Calculated properties

BaZrIrAl (F-43m, No. 216) by rSCAN => volume 20.9 Å³/atom